Compound; Space group; System; Theory; Remark; Result
Sr2ZrHfO6; Amm2; -; GW (G0W0@PBE); -; calculated minimum direct band gap 5.472 eV
LiCaSb; P4/nmm; +3% biaxial strain in the (001) plane, other dimensions held; WC; without LO-TO splitting; highest optical phonon frequency at Γ 363 1/cm
Ni3In3Sb2; Pmm2; -; DFT-PBE; -; formation energy from the elements 0.1 eV/atom
SnSeO5; Pnma; -; DFT-HSE06; -; calculated minimum direct band gap 1.156 eV